Calculated properties

crystal  space group  system  functional  result
TiSiC2  P3m1  (11-20) surface, 6.5 Å thin film  HSE06  calculated direct gap Eg,dir 1.616 eV
AgHg2AlSe4  I-42m  (100) surface, 15.0 Å thin film  HSE06  calculated direct gap Eg,dir 1.630 eV
Ag2HgGeSe3Te  Cm  (010) surface, 8.4 Å thin film  HSE12  calculated direct gap Eg,dir 2.244 eV
Hf2N2Se  P63/mmc  (11-20) surface, 7.2 Å thin film  r2SCAN  calculated direct gap Eg,dir 1.914 eV
TlHClBr  Cm  (010) surface, 10.0 Å film  HISS  calculated direct gap Eg,dir 4.870 eV
La2TaN3O  Immm  -  HSE06  calculated direct gap Eg,dir 1.263 eV; harmonic mean of the directional hole effective masses 0.380 m_e
W2S3Te  P2/m  -  r²SCAN+D3(BJ)  calculated direct gap Eg,dir 1.409 eV
TlInF3  C2/m  -  LDA  calculated direct gap Eg,dir 2.321 eV